DFT results

[PBEsol on r²SCAN+rVV10 geometries] a shorted capacitor of polar (Pca21) Hf0.5Zr0.5O2 (111) between Rh(111) electrodes, 6 cation planes thick, ordered alloy, fcc Rh strained to fit the film, abrupt single-domain model, polarization counted from cubic fluorite, with 1/2 O removed and 1/2 N added for each outermost cation at its top interface (remark: not checked against measurements; such voltages were far off in lab checks, mostly with the wrong sign): internal bias voltage at zero displacement field (top minus bottom electron barrier height) = -0.26 V
[r²SCAN+rVV10] TiN/Al0.67Sc0.33N/TiN stack in short circuit ((0001)-oriented wurtzite film, Ti-terminated (111) electrodes), 8 cation planes thick, ordered alloy with zigzag chains of the rarer cation, rock-salt TiN strained to fit the film, single domain, with Y in place of all the outermost cations at its top interface (remark: not checked against measurements; the electrode is strained by up to 5.6%; an interface reacted; carriers spilled into the film in r2SCAN+rVV10, so barriers and fields reflect a pinned band edge, not the interface; such voltages were far off in lab checks, mostly with the wrong sign): internal bias voltage at zero displacement field (top minus bottom electron barrier height) = -1.08 V
[PBEsol on r²SCAN+rVV10 geometries] slab of Pca2_1 Hf0.5Zr0.5O2(001) in contact on both sides with the Si face of short-circuited CoSi2(001) electrodes, 8 cation planes thick, ordered alloy, fluorite-type CoSi2 strained to fit the film, abrupt single-domain model, polarization counted from cubic fluorite, with 1 O added for each outermost cation at its top interface (remark: not checked against measurements; the electrode is strained by up to 5.1%; an electrode reconstructed; such voltages were far off in lab checks, mostly with the wrong sign): internal bias voltage at zero displacement field (top minus bottom electron barrier height) = -0.16 V
[r²SCAN+rVV10] orthorhombic (Pca2_1) Hf0.5Zr0.5O2(001) ferroelectric capacitor with W(110) electrodes at zero bias, 8 cation planes thick, ordered alloy, bcc W strained to fit the film, abrupt single-domain model, polarization counted from cubic fluorite, with 1/2 O added and 1/2 H added for each outermost cation at its top interface (remark: not checked against measurements; such voltages were far off in lab checks, mostly with the wrong sign): internal bias voltage at zero displacement field (top minus bottom electron barrier height) = -0.11 V
[PBEsol on r²SCAN+rVV10 geometries] orthorhombic (Pca2_1) ZrO2(001) ferroelectric capacitor with W(110) electrodes at zero bias, 8 cation planes thick, bcc W strained to fit the film, abrupt single-domain model, polarization counted from cubic fluorite, with 1 O removed for each outermost cation at its top interface (remark: not checked against measurements; such voltages were far off in lab checks, mostly with the wrong sign): internal bias voltage at zero displacement field (top minus bottom electron barrier height) = -0.70 V
[LDA on r²SCAN+rVV10 geometries] Pd(001)/P4mm-PbZr0.5Ti0.5O3(001)/Pd(001) junction in short circuit, 16 cation planes thick, ending in (Zr,Ti)O2 below and PbO above, ordered alloy, fcc Pd strained to fit the film, single domain (remark: not checked against measurements; sensitive to the k-mesh; sensitive to spin; an interface reacted; such voltages were far off in lab checks, mostly with the wrong sign): internal bias voltage at zero displacement field (top minus bottom electron barrier height) = 0.74 V
[RPBE on r²SCAN+rVV10 geometries] t-PbZr0.5Ti0.5O3(001) (space group P4mm) between Ir-terminated IrAl(001) electrodes in short circuit, 16 cation planes thick, ending in (Zr,Ti)O2 below and PbO above, ordered alloy, CsCl-type IrAl strained to fit the film, abrupt single-domain model (remark: not checked against measurements; the electrode is strained by up to 5.7%; sensitive to the k-mesh; carriers spilled into the film in r2SCAN+rVV10, so barriers and fields reflect a pinned band edge, not the interface; such voltages were far off in lab checks, mostly with the wrong sign): internal bias voltage at zero displacement field (top minus bottom electron barrier height) = 0.74 V
[PBEsol on r²SCAN+rVV10 geometries] short-circuited Pt(111)/wurtzite AlN(0001)/Pt(111) capacitor, 8 cation planes thick, fcc Pt strained to fit the film, single domain, with 1/3 F added for each outermost cation at its top interface (remark: not checked against measurements; an electrode reconstructed; an interface reacted; such voltages were far off in lab checks, mostly with the wrong sign): internal bias voltage at zero displacement field (top minus bottom electron barrier height) = -0.47 V